Computed values

rearranged form of bare monoclinic ZrO2(001), after replacing 8.4 O per nm² by S, reaction O(surface) + H2S(g) → S(surface) + H2O(g), surface unit cell of 1.07 nm² by RPBE//r2SCAN+rVV10 (remark: not checked against measurements; a rebuilt layer, which a real surface needn't reach) → mean reaction energy (from zero up to this coverage) 0.39 eV, mean reaction energy (from 5.6 per nm² up to this coverage) 0.88 eV